B-Nb2O5 in C2/c, Ga substituting for Nb, 1 in 8
functional: r²SCANh
theoretical largest gap near EF: 2.105 eV
theoretical HOMO-LUMO gap: 2.105 eV
net μ_spin per cell: 2 μ_B
largest local magnetic moment (spin contribution): 0.830 μ_B
measured: undoped Nb2O5 (phase not stated): band gap 3.4 eV (approximate)

TaPt14Cu in P4/mmm, Al substituting for Pt (site 5 of 5), 3.57% Al
functional: r²SCAN+SOC
near-Fermi-level density of states (DOS, window half-width ≈ 0.4 eV): 0.852 states/eV per atom

tetragonal K2LiScCl6 in I4/m, (100) surface plane, 10.3 Å thick layer
functional: PBEsol
VBM depth below vacuum: 6.9 eV

InAl2P2As, (100) surface slab, ~8 Å thick, indexed on the ordered crystal's axes, outermost As replaced by Sb
functional: sX-LDA
theoretical smallest direct gap: 1.445 eV

rhombohedral Sn3GeSi10 in R3m, neutral Sn vacancy (VSn) (site 1 of 3), supercell size: 42 atoms, reference: pure elements
functional: HSE06
remark: doubtful: a label or description may not fit the structure that was computed
formation energy: 2.1 eV

tetragonal ScMnFeB2 in I-4m2, Cl atom occupying a B lattice site (ClB), with 25% chlorine
functional: AM05
near-Fermi-level density of states (DOS, window half-width ≈ 0.4 eV): 0.622 states/eV per atom
spin polarisation in the vicinity of the Fermi level: -2.32 %
net μ_spin per cell: 5.347 μ_B
largest local magnetic moment (spin contribution): 1.562 μ_B

monoclinic In6AlP2As5 in Cm, neutral Al-on-P antisite (AlP) (next to 4 In), 42-site supercell
functional: r2SCAN
mean outward NN displacement Δr around the defect: 0.076 angstrom
maximum host-atom displacement Δr_max: 0.110 angstrom

trigonal ordered Ga0.5Al0.5Te0.5Se0.5 in P3m1, neutral Se vacancy (VSe) (site 1 of 4), supercell size: 48 atoms, reference: pure elements
functional: optB88-vdW
remark: doubtful: it includes the strain energy of another functional's geometry
formation energy: 2.8 eV

orthorhombic SrZnGa2 in Cmcm
functional: PET-OMAD-S (machine-learned potential)
remark: without LO-TO splitting
highest Γ-point phonon frequency: 204 cm^-1

Pt2Al, (100) surface slab, about 11 Å thick, with palladium in place of the outermost platinum
functional: HISS
electron work function: 4.4 eV

TiAu4 in C2/m, Cd substituting for Au, 1 in 24
functional: r²SCAN+SOC
remark: doubtful: the average over energy may be far from the value at the Fermi level itself, and can even change the other way
near-Fermi-level density of states (DOS, window half-width ≈ 0.4 eV): 0.710 states/eV per atom

Hg2AsCl2 in C2/m, neutral As vacancy (site 2 of 2), 40-atom cell, from the pure elements
functional: r2SCAN
formation energy: 2.0 eV

tetragonal Ir8Cu in I4/mmm, (100) surface plane, 16.2 Å thick layer
functional: r2SCAN
average nearest-neighbor distance: 2.628 angstrom
separation of the film's two opposite outermost atomic planes: 14.68 angstrom
shortest interatomic distance: 2.566 angstrom

orthorhombic Ti13Si3 in Pmm2, Ge atom occupying a Si lattice site (GeSi) (site 3 of 3), 1 out of 6
functional: r²SCAN+SOC
near-Fermi-level density of states (DOS, window half-width ≈ 0.4 eV): 0.974 states/eV per atom

triclinic BaCoP2O7 in P-1, Ge atom occupying a P lattice site (GeP) (site 1 of 2), 1 out of 12
functional: PBEsol
net μ_spin per cell: 19 μ_B
largest local magnetic moment (spin contribution): 2.617 μ_B

orthorhombic ordered GaP0.4As0.2Sb0.4 in Imm2, (100) surface plane, 8.1 Å thick layer
functional: SG4
CBM depth below vacuum: 4.0 eV

NaLiN6 in P2/m
functional: PBEsol
conduction-band effective mass: 1.22 m_e

monoclinic ordered GaP0.125As0.75Sb0.125 in Pm, neutral P-on-Ga antisite (PGa) (site 7 of 8), supercell size: 32 atoms, reference: pure elements
functional: SCAN+rVV10
remark: doubtful: it includes the strain energy of another functional's geometry
formation energy: 2.3 eV

tetragonal MgPd8 in I4/mmm
functional: r²SCAN+SOC
near-Fermi-level density of states (DOS, window half-width ≈ 0.2 eV): 1.160 states/eV per atom

tetragonal ordered ScSe0.8S0.2 in I4/m, (100) surface plane, 8.5 Å thick layer
functional: r²SCAN+SOC
surface energy: 0.8 J/m²

hexagonal Ti4GaSn in P-6m2
functional: r2SCAN
near-Fermi-level density of states (DOS, window half-width ≈ 0.2 eV): 0.908 states/eV per atom

tetragonal Cs3MnH5 in I4/mcm, Rb atom occupying a Cs lattice site (RbCs) (8-fold site), 1 out of 12
functional: r²SCAN+rVV10
substitution energy E_sub: 0.1 eV

tetragonal La5CoSn in P4/mmm, Ni atom occupying a Co lattice site (NiCo), 1 out of 4
functional: vdW-DF-C09
near-Fermi-level density of states (DOS, window half-width ≈ 0.4 eV): 1.203 states/eV per atom

orthorhombic Mn2Ni5Ge in Pbam, neutral Ni-on-Ge antisite (NiGe), 32-site supercell
functional: PBEsol
mean outward NN displacement Δr around the defect: -0.021 angstrom
maximum host-atom displacement Δr_max: 0.109 angstrom

ScZr3N4 in Pm-3m
functional: N12
near-Fermi-level density of states (DOS, window half-width ≈ 0.4 eV): 0.305 states/eV per atom

NiAl2, (100) surface slab, thickness ≈ 8 Å, indexed as {100} in the underlying tetragonal cell, Ga substituted for the outermost Al
functional: HSE06
remark: doubtful
near-Fermi-level density of states (DOS, window half-width ≈ 0.2 eV): 0.216 states/eV per atom

tetragonal SrPdAuSn2 in P4/nmm, (100) surface plane, 4.7 Å thick layer
functional: PET-MAD-S 1.6 (machine-learned potential)
surface energy: 0.7 J/m²

hexagonal YCuSi in P63/mmc, Sc atom occupying an Y lattice site (ScY), 1 out of 8
functional: PET-OMAD-S (machine-learned potential)
substitution energy E_sub: 0.3 eV

orthorhombic Pd3Ag4 in Immm, (100) surface plane, 4.2 Å thick layer
functional: WC
remark: doubtful
near-Fermi-level density of states (DOS, window half-width ≈ 0.2 eV): 0.542 states/eV per atom

CaTeO4 in Pbcn, N substituting for O (next to 2 Te), 1 in 32
functional: rev-vdW-DF2
net μ_spin per cell: 1.004 μ_B
largest local magnetic moment (spin contribution): 0.541 μ_B

La2Zn3Al6 in P-62m, (10-10) surface, 13.4 Å film
functional: r2SCAN
near-Fermi-level density of states (DOS, window half-width ≈ 0.2 eV): 0.483 states/eV per atom

CdSn2S3 in Imm2
functional: LDA
remark: doubtful; without LO-TO splitting
highest Γ-point phonon frequency: 263 cm^-1